Computed values

[HSE06] CsCuO2 in Immm: calculated least direct gap = 3.21 eV